Calculated properties

[HSE06] Rb2NiH4 (I4/mmm, tetragonal), (100) facet, 14.6 Å film: computed minimum direct energy gap = 2.843 eV
[LDA] TiMo2S3Se3 (Cm, monoclinic), two-dimensional crystal, 2 layers (remark: doubtful): CBM depth below vacuum = 5.86 eV
[PBEsol] MnFeAl2 (Cmcm, orthorhombic), neutral vacancy on the manganese sublattice, 32-atom cell (remark: doubtful: the result may have an error that comes from the set-up or the analysis): mean outward relaxation of the nearest neighbours around the defect = -0.027 angstrom
[PBEsol] Ir4Sb3AsS4 (R3, rhombohedral) (remark: doubtful): conduction-band effective mass = 0.44 m_e
[HSE06] In2BiSbTe4 (P2/m, monoclinic), neutral vacancy on the antimony sublattice, 32-atom cell: computed ε(lowest unoccupied) − ε(highest occupied) = 0.000 eV
[r2SCAN] Sc6Ge2PTe3 (C2/m, monoclinic), (010) facet, 5.9 Å film: E_vac − EF = 4.03 eV
[HSE06] BaNiGa2 (Cmcm, orthorhombic), iron substituting for nickel, 1 in 8 (remark: doubtful): net magnetic moment of the simulation cell (spin only) = 2.487 μB
[r2SCAN] Mn3Rh (Pm-3m), (111) surface, 8.2 Å film (remark: doubtful: it includes the strain energy of another functional's geometry): surface energy σ = 2.43 J/m^2
[LDA] Sr3Cr2O8 (C2, monoclinic), (100) facet, 4.3 Å film: net magnetization = 0.15 μ_B/atom
[HSE06] CdZn4SSe4 (I-4m2, tetragonal), (100) facet, 6.0 Å film: computed minimum direct energy gap = 2.566 eV
[r2SCAN] Ca3Mg2Al, thin film exposing the (110) face, about 11 Å thick, with Ba for the outermost Ca: E_vac − EF = 2.22 eV
[r2SCAN] Ru5Pt4 (I4/mmm), (001) surface, 5.7 Å film: mean nearest-neighbour (NN) spacing = 2.620 angstrom, slab thickness d between the centres of the outermost atoms = 3.744 angstrom, shortest interatomic contact = 2.571 angstrom
[r2SCAN+SOC] MgHf2C (R3m, rhombohedral): N(E) within ~0.4 eV of EF = 0.568 states/eV per atom
[SOGGA] Au7In6Sb2 (P-3m1) (remark: doubtful: it includes the strain energy of another functional's geometry): formation energy = -0.09 eV/atom
[r2SCAN] MgV2Ga4 (I4/mmm, tetragonal), tantalum substituting for vanadium, 1 in 8 (remark: doubtful: the cells may be in different spin or electronic states, so their differences needn't come from the stated change): a = 6.493 angstrom, lattice parameter c = 5.330 angstrom, average bond length at the dopant site (10 nearest neighbors) = 2.725 angstrom, volume change per atom = 4.287 %
[PBEsol] Sr3VN3 (Cmcm, orthorhombic), neutral vacancy on the strontium sublattice (site 2 of 2), 28-atom cell, from the pure elements: formation enthalpy = 3.47 eV
[HSE06] β-BiTaO4, ruthenium substituting for tantalum (site 1 of 2), 1 in 4: a = 5.567 angstrom, unit cell dimension b = 7.668 angstrom, lattice parameter c = 7.732 angstrom, average bond length at the dopant site (6 nearest neighbors) = 1.938 angstrom, volume change per atom = -2.003 %
[r2SCAN+D4] CaZnAsCl (R-3m), sheet, 1 layer: CBM depth below vacuum = 3.68 eV
[SCAN] PtS2 (R-3m), sheet, 3 layers (remark: doubtful): conduction-band effective mass = 0.36 m_e
[HSE06+D3] V2O5 (C2/m), sheet, 2 layers: ionisation energy = 9.90 eV
[HSE06] Si2Se (Cmcm), sheet, 1 layer: computed minimum direct energy gap = 0.768 eV
[SOGGA] WZ InP: C44 = 25.98 GPa, Voigt-Reuss-Hill Poisson ratio ν_VRH = 0.302, longitudinal wave speed cL in a polycrystal = 4.790 km/s, vt (polycrystal) = 2.551 km/s, θD^el = 289.8 K [experiment: InP (F-43m): Debye temperature 321 K; InP (zincblende, F-43m): Poisson's ratio 0.369 (single crystal, 300 K, stress and transverse strain within {111} plane, from measured elastic constants, ultrasonic wave velocities), longitudinal speed of sound 5.13 km/s (300 K), transverse speed of sound 3.103 km/s (300 K, one of two shear modes)]
[HSE12] Y2CN2O2 (P-3m1, trigonal), (11-20) facet, 3.7 Å film: CBM depth below vacuum = 1.30 eV
[r2SCAN] Nb2V2C3 (R3m, rhombohedral), tungsten substituting for niobium (6-fold site), 1 in 8: a = 3.045 angstrom, lattice parameter c = 29.00 angstrom, average bond length at the dopant site (6 nearest neighbors) = 2.184 angstrom, volume change per atom = -0.616 %
[PBEsol+D3(BJ)+U] In2Al4N5As (P3m1, trigonal), lead substituting for indium (site 2 of 2), 1 in 8 (remark: doubtful): net magnetic moment of the simulation cell (spin only) = 0.126 μB, highest spin moment of any atom = 0.038 μB
[HSE06] chalcopyrite ZnGeSb2 (I-42d): computed Eg = 0.53 eV
[HSEsol] GaAl4PAs4 (Imm2, orthorhombic), (100) facet, 8.0 Å film: ionisation energy = 5.89 eV
[r2SCAN] RhCo3Pt2 (P-3m1, trigonal), (10-10) facet, 4.6 Å film: net magnetization = 1.36 μ_B/atom
[PBEsol] TaRhCu2 (I-4m2, tetragonal), neutral rhodium antisite on the tantalum site, 36-atom cell, from the pure elements: formation enthalpy = 0.50 eV
[HSE06] Ti2Pd9Ge (P4/mmm, tetragonal), gold substituting for palladium (site 3 of 4), 1 in 36: N(E) within ~0.4 eV of EF = 0.236 states/eV per atom
[r2SCAN] tetragonal zircon BiVO4 (I4_1/amd, tetragonal), (100) facet, 11.0 Å film: surface energy σ = 0.38 J/m^2
[r2SCAN] Sc2HfIr3 (P4/mmm, tetragonal), (110) facet, 6.6 Å film: mean nearest-neighbour (NN) spacing = 2.732 angstrom, slab thickness d between the centres of the outermost atoms = 4.674 angstrom, shortest interatomic contact = 2.662 angstrom